Simulation summary

* amorphous HfO2 with 6.7 OH per nm², reaction O-H* + HfCpCl3 → O-Hf(C5H5)Cl2* + HCl (HfCpCl3 = trichloro(cyclopentadienyl)hafnium) at a full inhibitor layer of acetic acid (bound by AcOH + OH* → C2H3O2* + H2O; 6.7 per nm²), less one molecule per cell,, 1.19 nm² cell: ωB97M-V//r2SCAN+rVV10 (remark: not checked against measurements; a surface atom is drawn up, over an unknown barrier; from a constrained structure, not a true saddle; one patch of a glass that a learned potential made) transition-state energy (relative to the separated reactants) 0.95 eV, activation barrier (from the adsorbed state) 2.25 eV, shift of the transition-state energy by the inhibitor (inhibited less uninhibited surface, each at its best site) 2.12 eV
* clean (100) surface of TiN, reaction [C4H9S]* + InMe3 → Me* + [C4H9S]InMe2 (InMe3 = trimethylindium) at a full inhibitor layer of butanethiol (bound by BuSH → C4H9S* + ½ H2; 5.6 per nm²), simulation cell cross-section 1.78 nm²: r2SCAN+rVV10 (remark: not checked against measurements; other bonds change too; the reference layer relaxed to a lower form) reaction energy (from the separated reactants to the separated products) 1.13 eV
* c(2×2)-Cl phase on Cu(100), half a monolayer in the fourfold hollow sites, reaction Ru(tmm)(CO)3 → Ru(tmm)(CO)2* + CO* (and then CO leaves to the gas; Ru(tmm)(CO)3 = tricarbonyl(trimethylenemethane)ruthenium), simulation cell cross-section 1.01 nm²: r2SCAN+rVV10 (remark: not checked against measurements) reaction energy (from the separated reactants to the adsorbed products, with the surface annealed) 0.91 eV, reaction energy (from the separated reactants to the separated products, with the surface annealed) 1.74 eV, desorption energy of the gaseous product 0.83 eV
* bare ruthenium(0001), reaction Ru(tmm)(CO)3 → Ru(tmm)(CO)2* + CO* (Ru(tmm)(CO)3 = tricarbonyl(trimethylenemethane)ruthenium) at a full inhibitor layer of 1,2-ethanedithiol (bound by ethanedithiol → C2H5S2* + ½ H2; 3.2 per nm²), simulation cell cross-section 1.57 nm²: r2SCAN+rVV10 (remark: not checked against measurements; from a constrained structure, not a true saddle; the inhibitors move aside, over an unknown barrier; the top may be a constrained point on the way into the layer) transition-state energy (relative to the separated reactants) -0.24 eV, shift of the transition-state energy by the inhibitor (inhibited less uninhibited surface, each at its best site) 3.70 eV
* amorphous SiO2 with 4.1 OH per nm², bis(ethylcyclopentadienyl)ruthenium adsorbed on a full inhibitor layer of (dimethylamino)dimethyl(octyl)silane (bound by SiMe2(nOct)(NMe2) + H* → SiC10H23* + C2H7N; 2.8 per nm²), 1.45 nm² cell: transition-state theory on HSE06-D3(BJ)//r2SCAN+rVV10 (remark: not checked against measurements; one patch of a glass that a learned potential made; the slab has a lower form; with estimated vibrations) Arrhenius activation energy of molecular desorption (250 °C) 0.97 eV, log10 of the rate constant of molecular desorption in s⁻¹ (150 °C) 6.7, log10 of the rate constant of molecular desorption in s⁻¹ (250 °C) 8.9, log10 of the rate constant of molecular desorption in s⁻¹ (350 °C) 10.4
* bare tungsten(110), reaction Mo(C6H6)2 → Mo(C6H6)* + C6H6* at a full inhibitor layer of butanethiol (bound by BuSH → C4H9S* + ½ H2; 6.1 per nm²), less one molecule per cell,, A = 1.48 nm², P = 10 Pa: transition-state theory on rev-vdW-DF2//r2SCAN+rVV10 (remark: not checked against measurements; a structure isn't fully relaxed; from a constrained structure, not a true saddle; the final products' energy is unknown; the inhibitors move aside, over an unknown barrier; the reference layer relaxed to a lower form; the top may be a constrained point on the way into the layer; with estimated vibrations) log10 of the net rate per site in s⁻¹, ignoring competing reactions (150 °C) -58.3, log10 of the net rate per site in s⁻¹, ignoring competing reactions (250 °C) -47.3, log10 of the net rate per site in s⁻¹, ignoring competing reactions (350 °C) -39.8